Computed values

[optB88-vdW//r²SCAN+rVV10] bare Mo(110) surface, reaction Mo(CO)6 → Mo(CO)6* (between the inhibitors) at a full inhibitor layer of iodoethane (bound by EtI → C2H5* + I*; 2.6 per nm²), 1.54 nm² periodic slab model (remark: not checked against measurements; the inhibitors move aside, over an unknown barrier): adsorbed-product state energy with respect to the isolated reactants = -2.16 eV
[transition-state theory on r²SCAN+rVV10] hydroxylated hexagonal La2O3(0001), with 10.0 OH per nm², bis(ethylcyclopentadienyl)ruthenium adsorbed on a full inhibitor layer of butanethiol (bound by BuSH + OH* → C4H9S* + H2O; 5.8 per nm²), 1.20 nm² cell (remark: not checked against measurements; crowded by its periodic images; the slab has a lower form; the surface has many forms, and lower ones may exist; with estimated vibrations): log10 of the molecular desorption rate constant in s⁻¹ at 150 °C = 12.6
[transition-state theory on rev-vdW-DF2//r²SCAN+rVV10] amorphous HfO2 with 6.7×10¹⁴ OH/cm², reaction SiMe3(NHSiMe3) → SiMe3* + NHSiMe3* (with one of the surface's OH pulled off it and onto the Si, so that the unit has no bond to the surface; SiMe3(NHSiMe3) = hexamethyldisilazane), 1.19 nm² surface unit cell, gas-phase pressure of 10 Pa (remark: this method missed its lab check on sticking probabilities; a product has no bond to the surface, and might desorb; one patch of a glass that a learned potential made; the product can fall back, so it assumes a further step that takes 1 s; with estimated vibrations): log10 of net reaction events per site per second at 150 °C, disregarding competing reactions = -9.8, log10 of net reaction events per site per second at 250 °C, disregarding competing reactions = -10.3, log10 of net reaction events per site per second at 350 °C, disregarding competing reactions = -11.3, log10 of net reaction events per site per second at 450 °C, disregarding competing reactions = -12.0
[optB88-vdW//r²SCAN+rVV10] bare W(110) surface, H2O adsorbed on a full inhibitor layer of benzenethiol (bound by PhSH → C6H5S* + ½ H2; 2.0 per nm²), 1.48 nm² periodic slab model (remark: r2SCAN+rVV10 missed its lab check on layers' densities and losses): molecular E_ads, negative for exothermic adsorption = -0.30 eV
[transition-state theory on HSE06-D3(BJ)//r²SCAN+rVV10] OH-terminated a-MoO3 (4.1 OH/nm²) as a model for molybdenum native oxide, reaction MoCl5 → MoCl4* + Cl* at a full inhibitor layer of (dimethylamino)trimethylsilane (bound by SiMe3(NMe2) + H* → SiC3H9* + C2H7N; 2.7 per nm²), less one molecule per cell,, 1.46 nm² surface unit cell, gas-phase pressure of 10 Pa (remark: not checked against measurements; a structure isn't fully relaxed; a surface atom is drawn up, over an unknown barrier; from a constrained structure, not a true saddle; one patch of a glass that a learned potential made; with estimated vibrations): log10 of the rate constant from the adsorbed state in s⁻¹ at 400 °C = 3.8
[rev-vdW-DF2//r²SCAN+rVV10] Cl-covered α-cristobalite SiO2(101) (Cl coverage 4.9 nm⁻²), reaction MoOCl4 → MoOCl3* + Cl* (opening one of the surface's Si-O bonds), 1.63 nm² periodic slab model (remark: r2SCAN+rVV10 missed its lab check on barriers; a lower path may exist): activation energy from the adsorbed state = 3.43 eV, transition-state energy relative to the separated reactants = 3.02 eV
[transition-state theory on optB88-vdW//r²SCAN+rVV10] Si0.5Ge0.5(100) with OH on each dimer's Si and H on its Ge, on alternate sides of the row, reaction Ge-H* + Ru(tmm)(CO)3 → Ge-Ru(CO)3(tmm·H)* (Ru(tmm)(CO)3 = tricarbonyl(trimethylenemethane)ruthenium), 1.22 nm² surface unit cell, gas-phase pressure of 10 Pa (remark: r2SCAN+rVV10 missed its lab check on sticking probabilities; one random arrangement of the alloy): log10 of net reaction events per site per second at 150 °C, disregarding competing reactions = -12.2, log10 of net reaction events per site per second at 250 °C, disregarding competing reactions = -10.0, log10 of net reaction events per site per second at 350 °C, disregarding competing reactions = -8.5, log10 of net reaction events per site per second at 450 °C, disregarding competing reactions = -8.1
[r²SCAN+rVV10] bare TiN(100), reaction Mo(CO)6 → Mo(CO)5* + CO* at a full inhibitor layer of CF3COOH (bound by CF3COOH → C2O2F3* + ½ H2; 5.6 per nm²), 1.78 nm² cell (remark: not checked against measurements; a surface atom is drawn up, over an unknown barrier; from a constrained structure, not a true saddle): transition-state energy relative to the separated reactants = 4.27 eV, activation energy from the adsorbed state = 4.63 eV, ETS(inhibited) − ETS(uninhibited), each at its best site = 5.36 eV
[transition-state theory on r²SCAN+rVV10] amorphous Al2O3 with 7.2×10¹⁴ OH/cm², GaCl3 adsorbed on a full inhibitor layer of aniline (bound by aniline + OH* → C6H6N* + H2O; 4.5 per nm²), less one molecule per cell,, 1.11 nm² periodic slab model (remark: not checked against measurements; it binds more strongly between the inhibitors; one patch of a glass that a learned potential made; rates may be too high at low temperature; the slab has a lower form; with estimated vibrations): activation energy of non-dissociative desorption at 250 °C (Arrhenius) = 1.28 eV, log10 of the pre-exponential for desorption of the adsorbed molecule without reaction, in s⁻¹, at 250 °C = 18.5, log10 of the molecular desorption rate constant in s⁻¹ at 150 °C = 3.3, log10 of the molecular desorption rate constant in s⁻¹ at 250 °C = 6.2, log10 of the molecular desorption rate constant in s⁻¹ at 350 °C = 8.2
[r²SCAN+rVV10] bare Cu(111) surface, reaction [C4H9S]* + Hf(MeCp)2Me2 → Me* + [C4H9S]Hf(MeCp)2Me (Hf(MeCp)2Me2 = dimethylbis(methylcyclopentadienyl)hafnium) at a full inhibitor layer of butanethiol (bound by BuSH → C4H9S* + ½ H2; 6.1 per nm²), 1.48 nm² periodic slab model (remark: not checked against measurements; a structure isn't fully relaxed; a surface atom is drawn up, over an unknown barrier; an inhibitor lifts off the surface, over an unknown barrier; from a constrained structure, not a true saddle; its electronic state is in doubt): transition-state energy relative to the separated reactants = 3.85 eV, activation energy from the adsorbed state = 4.31 eV
[transition-state theory on HSE06-D3(BJ)//r²SCAN+rVV10 (no better than guessing on published processes)] wurtzite CoO(0001) with 5.7 bridging OH per nm² (a model of cobalt's native oxide) versus amorphous SiO2 with 4.1 OH per nm², initial uptake of bis(acetylacetonato)dicarbonylruthenium with no inhibitor, precursor at 10 Pa (remark: r2SCAN+rVV10 missed its lab check on sticking probabilities; first steps on ideal surfaces, not a film's selectivity; one patch of a glass that a learned potential made; the limits are for a further step that takes 1 s or no time; the slab has a lower form; this approach missed its lab check on selectivity; uptake on SiO2 is rough; uptake on oxidised Co may be too low): lower limit of log10(uptake rate on oxidized Co / uptake rate on SiO2) at 150 °C = -4.2, upper limit of lg(R_Co,ox/R_SiO2) at T = 150 °C = 2.7
[rev-vdW-DF2//r²SCAN+rVV10] 0.25 ML O(hcp)/Ru(0001) in the (2×2) phase, bis(ethylcyclopentadienyl)ruthenium adsorbed on a full inhibitor layer of butanethiol (bound by BuSH → C4H9S* + ½ H2; 5.7 per nm²), 1.76 nm² periodic slab model (remark: not checked against measurements): molecular E_ads, negative for exothermic adsorption = -0.45 eV